Calculated properties

compound	system	theory	remark	ΔE_vac (adsorbate-covered minus adsorbate-free surface) [eV]
amorphous SiO2 with 4.1 OH per nm²	reacted Hf(NEtMe)4 (turned into C12H33HfN4 (with H from the slab, on O)), coverage 0.69 per nm²	r2SCAN on r2SCAN+rVV10 geometries	one small patch, and a learned potential made the glass; the surface is metastable, as it has a lower form; other products may be lower	-0.01